- Zn3Be2S5 in Cm, no. 8, bands: hse06, direction: fastest, kelvin: 300, field: 100, length: 50: ensemble Monte Carlo (on r2SCAN's valleys corrected by HSE06) electron mobility along the field by Monte Carlo 260 cm²/(V s)
- BeSiS3 in C222, bands: hse06, direction: fastest, kelvin: 300, field: 20, length: 50: ensemble Monte Carlo (on r2SCAN's valleys corrected by HSE06) electron mobility along the field by Monte Carlo 360 cm²/(V s)